With r2SCAN, we obtain for rhombohedral MnPt3Sb8 (R-3) a calculated band-gap energy of 0.0 eV. With rev-vdW-DF2, we obtain for PdGa2I8 (C2/m) a calculated band-gap energy of 1.0 eV.